Compound & Functional & Calculated band gap in the photodiode [eV] \\
\hline
thortveitite-type scandium pyrosilicate & HSE06, without spin-orbit coupling & 6.39 \\